Computed values

Na2SnSe3 (space group C2/m) by r²SCAN+rVV10 => Vzz(Sn) -0.74 ×10²¹ V/m², quadrupole asymmetry parameter for tin 0.12